DFT results

wurtzite aluminum nitride (No. 186), gold atom occupying an aluminum lattice site, charge +1, spin 3/2, about C3v symmetry, nucleus: Al with 4 N at 1.87 to 1.89 Å, 3.17 Å from the atom with the most spin, mean of 6 alike | r2SCAN on HSE06 geometries (remark: the isotropic part lacks core polarization) | ²⁷Al isotropic hyperfine coupling constant: -3.24 MHz | axial part b of the aluminum-27 hyperfine interaction (A∥ = A_iso + 2b): 0.46 MHz
sapphire (aluminum oxide), complex of a germanium atom occupying an aluminum lattice site and a hafnium atom occupying an aluminum lattice site, charge -1, spin 1/2, about C3 symmetry, nucleus: Al with 6 O at 1.86 to 1.99 Å, 3.33 Å from the atom with the most spin | r2SCAN on HSE06 geometries (remark: the isotropic part lacks core polarization) | ²⁷Al isotropic hyperfine coupling constant: -3.77 MHz | axial part b of the aluminum-27 hyperfine interaction (A∥ = A_iso + 2b): 0.89 MHz